Computed values

## amorphous InGaZnO$_4$, H atom (of a hydroxyl; nearest O at 0.983 and 1.86 Å; its O has Ga at 1.95 Å (which has 4 O), In at 2.31 Å (5 O), In at 2.37 Å (5 O)) at interstitial H (charge +1; as a hydroxyl; nearest metals Ga at 2.4 Å, Ga at 2.6 Å, In at 2.7 Å, In at 2.8 Å and In at 2.8 Å)
LAK on r²SCAN geometries results
remark: such values missed their lab check, which had only other elements; a learned potential made the glass
C_Q (e²qQ/h) of ²H: 0.238 MHz
quadrupolar asymmetry parameter η$_Q$: 0.01